First-principles data

When Sc(CH3O)Br2 + CH3OH → Sc(CH3O)2Br + HBr (gas-phase protonolysis) is calculated with collision-limit rate theory on CCSD(T)//ωB97X-D3(BJ) (remark: the same calculation in ωB97M-V missed its lab check on rates; no saddle was found, and the real rate may be far lower; the pair may be trapped as a complex), the log10 of an upper limit on the rate constant (cm³ molecule⁻¹ s⁻¹) at 100 °C in the high-pressure limit is -14.0, the log10 of an upper limit on the rate constant (cm³ molecule⁻¹ s⁻¹) at 200 °C in the high-pressure limit is -13.1, the log10 of an upper limit on the rate constant (cm³ molecule⁻¹ s⁻¹) at 300 °C in the high-pressure limit is -12.6 and the log10 of an upper limit on the rate constant (cm³ molecule⁻¹ s⁻¹) at 400 °C in the high-pressure limit is -12.2.